Simulation summary

Task: estimate the r2SCAN result for Ce$_{\mathrm{Zr}}$ in orthorhombic PbZrO$_{3}$ (space group Pbam, orthorhombic) (remark: this charge state isn't settled).
Answer: shortest Ce–O separation, defect charge -3 2.25 Å and displacement of Ce from the lattice site in charge state -3 0.17 Å